Calculated properties

DFT (LDA) run on RhCu in #123 finished: magnetization M = 0.00 μB/atom
Stillinger-Weber (force field) run on Hg3SSe2 in Cmc21 finished: bulk elastic modulus = 57 GPa
PET-OMat-S (machine-learned potential) run on γ-Nb4N3 in #139 (remark: without LO-TO splitting) finished: highest Γ-point phonon frequency = 567 cm⁻¹
BEEF-vdW run on ordered VMo0.5W0.5O5 in #81 (remark: not the ground state; doubtful: it relaxed to a cell whose proportions differ from the given one's by over 8%) finished: magnetization M = 0.14 μB/atom
DFT-PBEsol run on HfPtSi in #189 finished: bulk elastic modulus = 205 GPa
TPSS run on TiTaGaAl in Pmmm finished: average DOS within approximately ±0.2 eV of the Fermi level = 0.548 states/eV per atom, mean Fermi speed = 5.126 10⁵ m/s
DFT-HSE06 run on Ti2CdC in #194 finished: cell volume per atom = 14.8 A^3/atom
DFT-r2SCAN run on ordered In0.8Al0.2P0.2As0.8 in #44 finished: formation energy = -0.43 eV per atom